Calculated properties

* one calcium atom on an unsupported, defect-free monolayer of 1T-HfS2, at the transition state for crossing the sheet: r2SCAN+rVV10 (remark: the spin state depends on the k-mesh) atomic moment of calcium by Hirshfeld analysis 0.00 μ_B, total spin magnetic moment 0 μ_B